Calculated properties

## tetragonal ZrAg$_5$ (#123)
DFT (r2SCAN) results
E$_{form}$: 0.00 eV atom⁻¹

## cubic ZrMn$_4$In (#216), Hf incorporated on the Zr sublattice ($\mathrm{Hf_{Zr}}$), site fraction 1/4
DFT (r2SCAN) results
D(E) averaged from about 0.4 eV below to about 0.4 eV above E$_F$: 0.580 states/eV per atom
spin polarisation in the vicinity of the Fermi level: -2.48 %
M$_{tot}$ per cell: 52.49 Bohr magnetons
largest local magnetic moment (spin contribution): 3.701 Bohr magnetons

## rhombohedral Mg$_4$Ag$_3$Sn (#166), neutral Sn vacancy defect ($\mathrm{Vac_{Sn}}$), 32-atom supercell
optB88-vdW results
D(E) averaged from about 0.4 eV below to about 0.4 eV above E$_F$: 0.309 states/eV per atom

## triclinic Ti$_{13}$Ni$_2$ (#2), (110) facet, 8.3 Å thick layer
DFT-PBEsol results
D(E) averaged from about 0.2 eV below to about 0.2 eV above E$_F$: 1.367 states/eV per atom

## tetragonal Ag$_3$Cu$_7$ (#123), (110) facet, 8.0 Å thick layer
r2SCAN+rVV10 results
D(E) averaged from about 0.2 eV below to about 0.2 eV above E$_F$: 0.308 states/eV per atom

## tetragonal Nb$_4$AlB (#124), (101) facet, 5.8 Å thick layer
HSE12 results
electron work function: 3.71 eV

## trigonal Sc$_3$AsS$_2$ (#164), P incorporated on the As sublattice ($\mathrm{P_{As}}$), site fraction 1/4
r2SCAN+SOC results
D(E) averaged from about 0.4 eV below to about 0.4 eV above E$_F$: 0.437 states/eV per atom

## triclinic Ag$_6$BiSbS$_4$Se$_4$ (#1)
DFT (r2SCAN) results
ρ: 5.664 g/cm³
avg. NN distance r$_{NN}$: 2.499 Å
a-axis length: 7.216 Å
b: 7.252 Å
lattice constant c: 8.424 Å
mean interatomic distance between antimony and its 4 nearest neighbouring atoms: 2.467 Å

## rhombohedral Ba$_3$As (#166)
MS-PBEl results
D(E) averaged from about 0.2 eV below to about 0.2 eV above E$_F$: 1.005 states/eV per atom
avg. Fermi velocity v$_F$: 2.129 10⁵ m/s

## monoclinic In$_3$AlN$_2$As$_2$ (#8)
mBEEF results
D(E) averaged from about 0.4 eV below to about 0.4 eV above E$_F$: 0.116 states/eV per atom

## orthorhombic LaAuS$_2$ (#57), As incorporated on the S sublattice ($\mathrm{As_{S}}$) (5-fold site), site fraction 1/16
TM results
M$_{tot}$ per cell: 0.910 Bohr magnetons
largest local magnetic moment (spin contribution): 0.161 Bohr magnetons

## Hf4SbAs2P (P-6m2), (11-20) surface, 7.5 Å film
r2SCAN+rVV10 results
calculated bandgap energy: 0.00 eV

## cubic Y$_3$Fe$_4$Si$_4$ (#217), neutral Y vacancy defect ($\mathrm{Vac_{Y}}$), 33-site supercell, all Δμ = 0 relative to the elemental phases
hybrid DFT (HSE06) results
remark: doubtful: it includes the strain energy of another functional's geometry
E$_{form}$: 4.06 eV

## monoclinic Hf$_6$C$_5$O (#12), neutral Hf vacancy defect ($\mathrm{Vac_{Hf}}$) (site 1 of 2), 36-atom supercell
DFT (r2SCAN) results
mean outward displacement of first-shell atoms from the defect site: 0.110 Å
maximum host-atom displacement Δr$_{max}$: 0.131 Å

## rhombohedral Sr$_2$CuO$_2$Cl (#166)
LDA+U results
calculated max. energy gap near E$_F$: 2.890 eV
calculated electronic gap between occupied and empty levels: 2.890 eV

## orthorhombic Ca$_2$SnO$_4$ (dicalcium stannate) (#55), Au incorporated on the Sn sublattice ($\mathrm{Au_{Sn}}$), site fraction 1/4
hybrid DFT (HSE06) results
remark: doubtful
calculated max. energy gap near E$_F$: 1.611 eV
experimental value: undoped Ca2SnO4 (Pbam): band gap 5.05 eV

## orthorhombic VMo$_4$Sn (#65)
MACE-MPA-0 (machine-learned potential) results
polycrystalline transverse sound velocity: 2.440 km s⁻¹
θ$_D$ from the mean sound velocity: 323.8 K

## orthorhombic La$_3$Cu (#44)
DFT-PBEsol results
volume per atom: 28.2 Å3/atom

## rhombohedral Lu$_2$Te$_3$ (lutetium sesquitelluride) (#148), neutral Cu at an interstitial site ($\mathrm{Cu_{i}}$), supercell of 30 atoms, under tellurium-rich conditions
r2SCAN+rVV10 results
remark: doubtful: it includes the strain energy of another functional's geometry
E$_{form}$: 1.28 eV

## U2Co2Al (P4/mbm), Mn substituting for Co, 1 in 12
DFT-PBEsol results
substitutional energy: 0.10 eV

## CuGa2AsTe2 (I-4m2), (100) surface, 10.4 Å film
r2SCAN+rVV10+SOC results
remark: doubtful: it includes the strain energy of another functional's geometry
surface energy σ: 0.65 J/m^2

## tetragonal TaNi$_9$Zn$_2$ (#123), Ga incorporated on the Zn sublattice ($\mathrm{Ga_{Zn}}$), site fraction 1/8
DFT (r2SCAN) results
D(E) averaged from about 0.4 eV below to about 0.4 eV above E$_F$: 0.647 states/eV per atom
spin polarisation in the vicinity of the Fermi level: -46.32 %
M$_{tot}$ per cell: 8.221 Bohr magnetons
largest local magnetic moment (spin contribution): 0.490 Bohr magnetons

## triclinic NaBH$_3$ (#2)
hybrid DFT (HSE06) results
calculated max. energy gap near E$_F$: 5.864 eV
calculated electronic gap between occupied and empty levels: 5.864 eV

## rhombohedral Te$_2$Se (#160), 2D sheet, 1-layer slab
r2SCAN+D3(BJ) results
remark: doubtful
ionisation energy: 5.84 eV

## triclinic Pt$_5$Cu$_4$ (#1), Au incorporated on the Cu sublattice ($\mathrm{Au_{Cu}}$) (site 1 of 4), site fraction 1/16
DFT (r2SCAN) results
a-axis length: 4.678 Å
b: 4.697 Å
lattice constant c: 6.022 Å
average distance from the dopant site to its 12 nearest neighbors: 2.736 Å
relative change in volume per atom: 1.188 %

## In3GaP4 (I-42m), (100) surface, 11.5 Å film
r2SCAN+D3(BJ)-ATM results
surface energy σ: 1.20 J/m^2

## WMo3Se6Te2 (P-6m2), Sb substituting for Te, 1 in 6
r2SCAN+D3(BJ)-ATM results
substitutional energy: 1.12 eV

## Au$_3$CuIn, thin (100)-oriented layer, roughly 8 angstroms thick, using the ordered phase's crystallographic axes
hybrid DFT (HSE06) results
calculated bandgap energy: 0.00 eV

## hexagonal Ti$_6$Ga$_2$C (#189), Zr incorporated on the Ti sublattice ($\mathrm{Zr_{Ti}}$) (14-fold site), site fraction 1/18
hybrid DFT (HSE06) results
substitutional energy: 0.57 eV

## monoclinic Sr$_3$CaY$_2$O$_6$ (#8)
HISS results
calculated bandgap energy: 0.00 eV

## orthorhombic Ir$_2$Ni (#62), neutral Ir vacancy defect ($\mathrm{Vac_{Ir}}$) (site 2 of 2), supercell of 24 atoms, under iridium-rich conditions
hybrid DFT (HSE06) results
remark: doubtful: it includes the strain energy of another functional's geometry
E$_{form}$: 1.84 eV

## hexagonal Ga$_2$SeS (#187), Hg incorporated on the Ga sublattice ($\mathrm{Hg_{Ga}}$) (site 2 of 4), site fraction 1/24
r2SCAN+D3(BJ) results
a-axis length: 3.692 Å
lattice constant c: 31.28 Å
average distance from the dopant site to its 4 nearest neighbors: 2.556 Å
relative change in volume per atom: 0.147 %